Calculated properties

- Sc2MnFeAu8 in I4/mmm: PBEsol energy of mixing ΔE_mix (reference states: ScMnAu4 and ScFeAu4, both in space group P4/mmm) 1.363 meV per atom, VRH Poisson's ratio 0.378, polycrystalline longitudinal elastic wave velocity vl 3.697 km/s, transverse acoustic velocity vT in polycrystalline form 1.640 km/s, Debye temperature from elastic constants 214.9 K